Computed values

crystal	space group	theory	calculated blueshift of the optical absorption onset from the electronic band gap [eV]	birefringence Δn at 589 nm	refractive index at 589 nm
Ga2SnSe3	P6_3mc	an independent-particle absorption spectrum (r2SCAN+rVV10, shifted to HSE06's gap)	0.43	0.100	3.06